Computed values

With rev-vdW-DF2 on r²SCAN+rVV10 geometries, we obtain for one HCl molecule on free-standing graphene with a six-atom pore (one ring) (dissociated, chemisorbed) (remark: one such state, which may not be the lowest) a largest opposing on-site moment, absolute value inside the PAW augmentation sphere of 0.50 μB and a largest per-atom magnetic moment, absolute size within its PAW sphere of 0.50 μB.